Calculated properties

| Formula | Case | Functional | Remark | Lower limit of log10 of the uptake rate on Ru(0001) over that on hydroxylated Si3N4 (350 °C) | Upper limit of log10 of the uptake rate on Ru(0001) over that on hydroxylated Si3N4 (350 °C) |
|---|---|---|---|---|---|
| clean Ru(0001) slab versus a β-Si3N4(0001) slab with mixed termination (6.0 OH + 6.0 NH per nm²) | initial uptake of tricarbonyl(trimethylenemethane)ruthenium after the inhibitor acetylacetone (enol) (100 Pa; a layer with a one-molecule gap in each cell wherever it stays), precursor pressure of 10 Pa | transition-state theory on r2SCAN+rVV10 (no better than guessing on published processes) | this method missed its lab check on sticking probabilities; first steps on ideal surfaces, not a film's selectivity; the limits are for a further step that takes 1 s or no time; the slab has a lower form; this approach missed its lab check on selectivity; uptake on Ru(0001) is rough; uptake on hydroxylated Si3N4 may be too low | 11.4 | 13.8 |